compound	symmetry	functional	result
KSrBi	Pnma, #62	r2SCAN+rVV10	mean net atomic charge of K from Bader analysis 0.73 e; mean net atomic charge of Sr from Bader analysis 1.33 e; mean net atomic charge of Bi from Bader analysis -2.06 e
YbAuIn₂	Cmcm, #63	r2SCAN	mean net atomic charge of Yb from Bader analysis 1.38 e; mean net atomic charge of Au from Bader analysis -1.38 e; mean net atomic charge of In from Bader analysis 0.00 e
Li₄SnGeO₆	C2, #5	r2SCAN	mean net atomic charge of Li from Bader analysis 0.90 e; mean net atomic charge of Sn from Bader analysis 2.52 e; mean net atomic charge of Ge from Bader analysis 2.47 e; mean net atomic charge of O from Bader analysis -1.43 e
CePa₄O₁₀	I4/mmm, #139	r2SCAN	mean net atomic charge of Ce from Bader analysis 2.16 e; mean net atomic charge of Pa from Bader analysis 2.77 e; mean net atomic charge of O from Bader analysis -1.32 e
Li₄NiPdO₆	C2, #5	r2SCAN+U	mean net atomic charge of Li from Bader analysis 0.90 e; mean net atomic charge of Ni from Bader analysis 1.53 e; mean net atomic charge of Pd from Bader analysis 1.46 e; mean net atomic charge of O from Bader analysis -1.10 e
Sn₃SbF₉	Pbcm, #57	r2SCAN	mean net atomic charge of Sn from Bader analysis 1.62 e; mean net atomic charge of Sb from Bader analysis 2.23 e; mean net atomic charge of F from Bader analysis -0.79 e
PdPt₈Cu₂	C2/m, #12	r2SCAN	mean net atomic charge of Pd from Bader analysis 0.16 e; mean net atomic charge of Pt from Bader analysis -0.13 e; mean net atomic charge of Cu from Bader analysis 0.44 e
V₆Mo₅Fe	Immm, #71	r2SCAN	mean net atomic charge of V from Bader analysis 0.67 e; mean net atomic charge of Mo from Bader analysis -0.66 e; mean net atomic charge of Fe from Bader analysis -0.75 e
Nb₂Br₈Cl	P-1, #2	r2SCAN+rVV10	mean net atomic charge of Nb from Bader analysis 2.06 e; mean net atomic charge of Br from Bader analysis -0.44 e; mean net atomic charge of Cl from Bader analysis -0.62 e
SnP4O12	C2/c	r2SCAN	mean net atomic charge of Sn from Bader analysis 2.78 e; mean net atomic charge of P from Bader analysis 3.87 e; mean net atomic charge of O from Bader analysis -1.52 e
RhCuZnGa	F-43m	r2SCAN	mean net atomic charge of Rh from Bader analysis -0.82 e; mean net atomic charge of Cu from Bader analysis 0.01 e; mean net atomic charge of Zn from Bader analysis 0.38 e; mean net atomic charge of Ga from Bader analysis 0.42 e
RbPb2Ta3O10	P4/mmm	r2SCAN	mean net atomic charge of Rb from Bader analysis 0.91 e; mean net atomic charge of Pb from Bader analysis 1.46 e; mean net atomic charge of Ta from Bader analysis 2.98 e; mean net atomic charge of O from Bader analysis -1.28 e
BaVMoO6	C2	r2SCAN+U	mean net atomic charge of Ba from Bader analysis 1.72 e; mean net atomic charge of V from Bader analysis 2.21 e; mean net atomic charge of Mo from Bader analysis 2.89 e; mean net atomic charge of O from Bader analysis -1.14 e
HgI₃	C2, #5	r2SCAN+rVV10	mean net atomic charge of Hg from Bader analysis 0.44 e; mean net atomic charge of I from Bader analysis -0.15 e
AgCuGeSe₃	Cc, #9	r2SCAN	mean net atomic charge of Ag from Bader analysis 0.34 e; mean net atomic charge of Cu from Bader analysis 0.44 e; mean net atomic charge of Ge from Bader analysis 0.95 e; mean net atomic charge of Se from Bader analysis -0.58 e
Mn₂Fe₄Al₂C	P4/mmm, #123	r2SCAN	mean net atomic charge of Mn from Bader analysis 0.38 e; mean net atomic charge of Fe from Bader analysis -0.30 e; mean net atomic charge of Al from Bader analysis 0.99 e; mean net atomic charge of C from Bader analysis -1.54 e
ScWMn₄	F-43m, #216	r2SCAN	mean net atomic charge of Sc from Bader analysis 1.52 e; mean net atomic charge of W from Bader analysis -0.59 e; mean net atomic charge of Mn from Bader analysis -0.23 e
CuZnSe₂	Cm, #8	r2SCAN	mean net atomic charge of Cu from Bader analysis 0.51 e; mean net atomic charge of Zn from Bader analysis 0.80 e; mean net atomic charge of Se from Bader analysis -0.65 e
CsGaH₄	Pnma, #62	r2SCAN	mean net atomic charge of Cs from Bader analysis 0.85 e; mean net atomic charge of Ga from Bader analysis 1.06 e; mean net atomic charge of H from Bader analysis -0.48 e
RbCo₂RhCl₈	R-3, #148	r2SCAN+U+rVV10	mean net atomic charge of Rb from Bader analysis 0.89 e; mean net atomic charge of Co from Bader analysis 1.22 e; mean net atomic charge of Rh from Bader analysis 1.03 e; mean net atomic charge of Cl from Bader analysis -0.54 e
NiRuSi	Pnma, #62	r2SCAN	mean net atomic charge of Ni from Bader analysis -0.32 e; mean net atomic charge of Ru from Bader analysis -0.33 e; mean net atomic charge of Si from Bader analysis 0.65 e
Ca₂Ir₂InAl₃	Cm, #8	r2SCAN	mean net atomic charge of Ca from Bader analysis 1.39 e; mean net atomic charge of Ir from Bader analysis -3.48 e; mean net atomic charge of In from Bader analysis -0.07 e; mean net atomic charge of Al from Bader analysis 1.42 e
Sc₃NiRh₂	P4/mmm, #123	r2SCAN	mean net atomic charge of Sc from Bader analysis 1.54 e; mean net atomic charge of Ni from Bader analysis -1.42 e; mean net atomic charge of Rh from Bader analysis -1.60 e
MoSeCl₃	C2/c, #15	r2SCAN+U+rVV10	mean net atomic charge of Mo from Bader analysis 1.67 e; mean net atomic charge of Se from Bader analysis -0.02 e; mean net atomic charge of Cl from Bader analysis -0.55 e
SnTa(PO4)3	R3c	r2SCAN	mean net atomic charge of Sn from Bader analysis 2.84 e; mean net atomic charge of Ta from Bader analysis 3.18 e; mean net atomic charge of P from Bader analysis 3.93 e; mean net atomic charge of O from Bader analysis -1.48 e
VCoRuZn	F-43m, #216	r2SCAN	mean net atomic charge of V from Bader analysis 1.13 e; mean net atomic charge of Co from Bader analysis -0.37 e; mean net atomic charge of Ru from Bader analysis -0.91 e; mean net atomic charge of Zn from Bader analysis 0.15 e
Ba3CuGa3	C2/m	r2SCAN	mean net atomic charge of Ba from Bader analysis 1.10 e; mean net atomic charge of Cu from Bader analysis -0.63 e; mean net atomic charge of Ga from Bader analysis -0.89 e
epsilon-VO(PO₄)	Cc, #9	r2SCAN	mean net atomic charge of V from Bader analysis 2.38 e; mean net atomic charge of P from Bader analysis 3.91 e; mean net atomic charge of O from Bader analysis -1.26 e
W₄BeB₃	Pmm2, #25	r2SCAN	mean net atomic charge of W from Bader analysis 0.49 e; mean net atomic charge of Be from Bader analysis 1.46 e; mean net atomic charge of B from Bader analysis -1.14 e
Mg2RuIn	Immm	r2SCAN	mean net atomic charge of Mg from Bader analysis 1.48 e; mean net atomic charge of Ru from Bader analysis -2.56 e; mean net atomic charge of In from Bader analysis -0.40 e
AgZn(SO₄)₂	C2/m, #12	r2SCAN	mean net atomic charge of Ag from Bader analysis 1.17 e; mean net atomic charge of Zn from Bader analysis 1.52 e; mean net atomic charge of S from Bader analysis 4.09 e; mean net atomic charge of O from Bader analysis -1.36 e
SrCuAuGe2	I-4m2	r2SCAN	mean net atomic charge of Sr from Bader analysis 1.40 e; mean net atomic charge of Cu from Bader analysis -0.03 e; mean net atomic charge of Au from Bader analysis -0.80 e; mean net atomic charge of Ge from Bader analysis -0.29 e